Simulation summary

Calculations on Ti5La5O17 (space group Pnnm, no. 58) with r2SCAN+U yield a partial DOS of La 5d states at EF per eV and La atom of 0.015, a partial DOS of La 4f states at EF per eV and La atom of 0.013, a partial DOS of Ti 3d states at EF per eV and Ti atom of 0.28 and a partial DOS of O 2p states at EF per eV and O atom of 0.012.
With r2SCAN, we obtain for Pt8Hf (space group I4/mmm, no. 139) a NN Pt–Pt separation of 2.77 Å and a shortest Hf–Pt bond length of 2.79 Å.